Computed values

| formula | symmetry | case | method | result |
|---|---|---|---|---|
| Zr2GeTe | R3m | - | DFT (r2SCAN) | spectrally averaged (400–700 nm) volume-normalised absorption of a small nanosphere in water 13.6 μm² per μm³ |
| Pr2Tb3Ga4 | Pnma, #62 | wavelength: 633, thickness: 10 | r²SCAN+rVV10 | spectrally averaged (400–700 nm) volume-normalised absorption of a small nanosphere in water 21.7 μm² per μm³; spectrally averaged (700–1350 nm) volume-normalised absorption of a small nanosphere in water 5.5 μm² per μm³; mean interband contribution to Im ε between 800 and 2500 nm 37.6 |
| Nb8Fe | R-3, #148 | wavelength: 633, thickness: 10 | r²SCAN+rVV10 | spectrally averaged (400–700 nm) volume-normalised absorption of a small nanosphere in water 12.3 μm² per μm³; spectrally averaged (700–1350 nm) volume-normalised absorption of a small nanosphere in water 3.2 μm² per μm³; mean interband contribution to Im ε between 800 and 2500 nm 60.6 |
| ZrTa3N4 | Pm-3m | wavelength: 633, thickness: 10 | DFT (PBEsol) | spectrally averaged (400–700 nm) volume-normalised absorption of a small nanosphere in water 15.6 μm² per μm³; spectrally averaged (700–1350 nm) volume-normalised absorption of a small nanosphere in water 0.53 μm² per μm³; mean interband contribution to Im ε between 800 and 2500 nm 14.1 |
| Ag7Sn | P-6m2, #187 | wavelength: 633, thickness: 10 | DFT (PBEsol) | spectrally averaged (400–700 nm) volume-normalised absorption of a small nanosphere in water 22.4 μm² per μm³; spectrally averaged (700–1350 nm) volume-normalised absorption of a small nanosphere in water 2.1 μm² per μm³; mean interband contribution to Im ε between 800 and 2500 nm 57.9 |
| Sc5MgIn3 | P6_3/mcm, #193 | wavelength: 633, thickness: 10 | DFT (PBEsol) | spectrally averaged (400–700 nm) volume-normalised absorption of a small nanosphere in water 18.6 μm² per μm³; spectrally averaged (700–1350 nm) volume-normalised absorption of a small nanosphere in water 6.2 μm² per μm³; mean interband contribution to Im ε between 800 and 2500 nm 35.3 |
| ScFeGe | P-62m, #189 | - | DFT (r2SCAN) | spectrally averaged (400–700 nm) volume-normalised absorption of a small nanosphere in water 14.6 μm² per μm³ |
| Hf4Se | I-42d, #122 | - | DFT (r2SCAN) | spectrally averaged (400–700 nm) volume-normalised absorption of a small nanosphere in water 12.8 μm² per μm³ |
| BaSr8Ca4 | I4/m | wavelength: 633, thickness: 10 | DFT (PBEsol) | spectrally averaged (400–700 nm) volume-normalised absorption of a small nanosphere in water 62.7 μm² per μm³; spectrally averaged (700–1350 nm) volume-normalised absorption of a small nanosphere in water 6.1 μm² per μm³; mean interband contribution to Im ε between 800 and 2500 nm 32.1 |
| SrMgSn | Pnma | - | DFT (r2SCAN) | spectrally averaged (400–700 nm) volume-normalised absorption of a small nanosphere in water 10.3 μm² per μm³ |
| Cr3SiB4 | Pmmm, #47 | wavelength: 633, thickness: 10 | DFT (PBEsol) | spectrally averaged (400–700 nm) volume-normalised absorption of a small nanosphere in water 14.8 μm² per μm³; spectrally averaged (700–1350 nm) volume-normalised absorption of a small nanosphere in water 3.5 μm² per μm³; mean interband contribution to Im ε between 800 and 2500 nm 32.7 |
| ZnNi2O3(O2) | C2/m, #12 | - | DFT (r2SCAN) | spectrally averaged (400–700 nm) volume-normalised absorption of a small nanosphere in water 15.9 μm² per μm³ |